Computed values

Task: estimate the r2SCAN+rVV10 result for triclinic In17AuSe27 in P1.
Answer: formation enthalpy -0.62 eV per atom

Task: estimate the DFT-r2SCAN result for Ca2Cu17 in R-3m.
Answer: net magnetization 0.00 μB per atom

Q: What does r2SCAN+U give for trigonal VCa2O3 in P-3m1?
A: The cell volume per atom is 12.3 Å^3/atom.

Q: What does DFT-r2SCAN give for SmPd2Si in Pnma (remark: 4f levels left out)?
A: The computed bandgap is 0.00 eV.

Q: What does r2SCAN+rVV10 give for monoclinic GaZnAgTe3 in Cc?
A: The formation enthalpy is -0.36 eV per atom.

Q: What does r2SCAN+rVV10 give for a (10-13) slab of trigonal Nb4Ca5O15 in P-3m1?
A: The ionization potential (IP) is 6.05 eV.

Task: estimate the r2SCAN+rVV10 result for the (101) surface of AuCd8In15Ge8As32 in I-4.
Answer: E_surf 0.79 J/m²

Q: What does DFT-HSE06 give for cubic BiK2RbSe3 in P2_13?
A: The computed bandgap is 2.99 eV.

Q: What does DFT-r2SCAN give for a (1 1 0) slab of tetragonal BiPdLi in I4mm?
A: The WF is 4.13 eV.

Task: estimate the r2SCAN+rVV10 result for cubic Pt3Zr3Sb4 in I-43d.
Answer: net magnetization 0.00 μB per atom

Q: What does LDA against the same structure relaxed again give for beta-Mg2SiO4 (compare: structure)?
A: The E − E_ref (LDA, ref: lower-energy structure in the trial report) is 22 meV atom⁻¹.

Task: estimate the DFT-r2SCAN result for monoclinic PdSi15C16 in Cm.
Answer: formation enthalpy -0.12 eV per atom

Q: What does DFT-HSE06 give for Bi2SnSe4 in R-3m?
A: The computed smallest direct gap is 0.74 eV.

Task: estimate the r2SCAN+rVV10 result for monoclinic HfCuCsTe3 in P2_1/m (remark: another defect is cheaper).
Answer: energy cost of the most favourable interchange of two atoms of different species 1.74 eV

Q: What does r2SCAN+rVV10 give for orthorhombic Bi2TeS5 in Cmcm?
A: The energy per unit area required to peel a layer from the bulk is 25.0 meV Å⁻², the isolated-layer ionization energy IE (work function if metallic) is 5.892 eV, the net sheet magnetisation of a free-standing layer is 0 μB per nm², the computed minimum vertical gap of the isolated monolayer minus its band gap is 0.00 eV and the computed band gap increase from bulk to freestanding monolayer is 0.63 eV.

Q: What does DFT-r2SCAN give for a (1 1 0) slab of orthorhombic Au2Ge in Cmmm?
A: The E_surf is 0.37 J/m².

Task: estimate the DFT-r2SCAN result for the (102) surface of AgCu2AsS4 in I-42m.
Answer: E_surf 0.38 J/m²

Task: estimate the DFT-HSE06 result for cubic Pb3SrS4 in Pm-3m.
Answer: formation enthalpy -1.02 eV per atom

Task: estimate the DFT-r2SCAN result for a neutral nickel vacancy (V_Ni) in B2 NiMn.
Answer: net moment change per monovacancy (ΔM_vac) -1.37 μ_B

Task: estimate the DFT-r2SCAN result for triclinic W5Y36SbO72 in P-1.
Answer: calculated density 5.82 g/cm3, formation energy ΔEcp relative to the most competing phases 5 meV atom⁻¹, crystal binding energy relative to isolated atoms 7.05 eV per atom and density of states at the Fermi energy 0.20 per eV per atom

Q: What does the study of adsorption in HSE06+D4 (starting from r2SCAN's structures) give for a (0 0 1) slab of Ruddlesden-Popper TiSr2O4 in I4/mmm?
A: The F adsorption energy (HSE06+D4) is 0.806 eV.

Q: What does RPA, on RPBE's structures give for a (1 1 2) slab of tetragonal Sn3PdSr in I4mm (sites: 1)?
A: The H adsorption energy (RPA) is 0.17 eV, the S adsorption energy (RPA) is -1.11 eV and the hydrogen adsorption energy minus sulfur adsorption energy within the random-phase approximation (RPA) is 1.28 eV.

Q: What does DFT-r2SCAN give for the (-211) surface of CuGa8(BF4)7F4 in P1?
A: The E_surf is 0.07 J/m².

Q: What does DFT-HSE06 give for tetragonal AgDySe2 in I4_1md?
A: The cell volume per atom is 24.8 Å^3/atom.

Q: What does DFT-HSE06 give for monoclinic MnCuSm2O6 in P2_1/c (remark: 4f levels left out)?
A: The computed bandgap is 2.54 eV.

Task: estimate the PBE0 result for CoRh2O4 in Fd-3m.
Answer: computed smallest direct gap 3.50 eV, calculated density 7.12 g/cm3 and formation energy ΔEcp relative to the most competing phases -94 meV atom⁻¹

Q: What does r2SCAN+U give for cubic Al2CoO4 in Fd-3m?
A: The compression modulus is 211 GPa.

Q: What does DFT-r2SCAN give for a (10-10) slab of C36 Ni2Mg (remark: on (10−10), C next to Ni, O to Mg)?
A: The r2SCAN CO2* dissociation barrier is 0.47 eV.

Q: What does DFT-r2SCAN give for tetragonal Mo40B24S in P422 (spin-unpolarized)?
A: The calculated density is 8.97 g/cm3, the crystal binding energy relative to isolated atoms is 6.12 eV per atom and the density of states at the Fermi energy is 0.512 per eV per atom.

Q: What does r2SCAN+rVV10 give for the (010) surface of Bi24RhSb7S48 in P1?
A: The E_surf is 0.36 J/m².

Q: What does DFT-r2SCAN give for the (101) surface of Ta2Ge in I4/mcm?
A: The E_surf is 2.20 J/m².

Task: estimate the DFT-r2SCAN result for a (0 0 1) slab of body-centered tetragonal In.
Answer: WF 3.96 eV
Experiment gives In (I4/mmm) a work function of 4 eV.